DFT results

## V_O–H complex near the a-Al<sub>2</sub>O<sub>3</sub>/a-InGa<sub>3</sub>Zn<sub>2</sub>O<sub>8</sub> interface, 0.8 Å deep in a-InGa<sub>3</sub>Zn<sub>2</sub>O<sub>8</sub>, measured from interface 2
hybrid DFT (HSE06) results
remark: one site in one model; one charge is only metastable; the passivant doesn't stay bonded at the defect; includes a wider rearrangement of the stack; this method missed its lab check
(+3/+2) charge transition level above the a-InGa<sub>3</sub>Zn<sub>2</sub>O<sub>8</sub> VBM: 4.92 eV

## V_O–H complex near the a-HfO<sub>2</sub>/a-InGa<sub>3</sub>Zn<sub>2</sub>O<sub>8</sub> interface, 0.7 Å deep in a-InGa<sub>3</sub>Zn<sub>2</sub>O<sub>8</sub>, measured from interface 1
TASK results
remark: one site in one model; one charge is only metastable; the passivant doesn't stay bonded at the defect; its depth differs with its charge; the same calculation in HSE06 missed its lab check
(+3/+2) charge transition level above the a-InGa<sub>3</sub>Zn<sub>2</sub>O<sub>8</sub> VBM: 3.73 eV